compound  space group  method  lightness (L*)  a* value  CIELAB b*  C* (CIELAB color)
tetragonal Au3Ba2CuSb4  P-4m2, tetragonal  r2SCAN+rVV10  74  -2  -2  3